Computed values

When LaY3Au2 (P4/mmm) is calculated with DFT-PBEsol, the calculated band gap is 0.00 eV. When vanadium substituting for hafnium in rhombohedral C2 Hf3 Zr1 (R-3m, rhombohedral) (1-in-12 replacement) is calculated with DFT-r2SCAN, the DOS within ~0.4 eV of E_F is 0.541 states/eV per atom. We ran optB88-vdW on Nb9Bi2S16 (Cm) (close pair) (remark: doubtful: it includes the strain energy of another functional's geometry) and found that its pair interaction energy E_int (negative values indicate attraction) is 0.114 eV. When Cd_Pt in L12 Pt3In (1-in-24 replacement) is calculated with DFT (LDA), the DOS within ~0.4 eV of E_F is 0.646 states/eV per atom. We ran HISS on LiCaGaF6 (P312) and found that its calculated width of the largest electronic gap close to E_F is 10.34 eV and its calculated energy gap between occupied and unoccupied states is 10.34 eV. When monoclinic Ir1 O5 Ti2 (C2/m, monoclinic) is calculated with DFT-HSE06, the calculated band gap is 0.00 eV. We ran DFT-PBEsol on orthorhombic Ag1 Au5 Sc6 (Cmmm, orthorhombic) and found that its lowest ω_opt(Γ) (< 0 if imaginary) is 15.76 cm-1. When Br_N in hexagonal Co3N (1-in-6 replacement) is calculated with DFT-PBEsol, the lattice parameter a is 4.681 Å, the c lattice constant is 4.188 Å, the average distance from the dopant site to its 6 nearest neighbors is 2.170 Å and the relative change in volume per atom is 7.754 %. When the (11-20) surface of HfTa2Nb2 (R-3m) (11.7 Å film) is calculated with DFT-r2SCAN, the surface energy is 2.23 J/m2. When a (10-10)-oriented trigonal Co3 Fe2 Ge1 surface (P-3m1, trigonal) (13.8 Å thick) is calculated with HISS, the calculated band gap is 0.00 eV. When a (11-20)-oriented trigonal Mg2 Pb1 S3 surface (P-3m1, trigonal) (3.8 Å thick) is calculated with WC, the ionization potential (IP) is 5.79 eV. When a neutral Al vacancy (site 1 of 3) in NbRu5NiAl5 (I-4m2) (24-atom cell, from the pure elements) is calculated with DFT-HSE06 (remark: doubtful: it includes the strain energy of another functional's geometry), the formation energy E_f is 5.79 eV.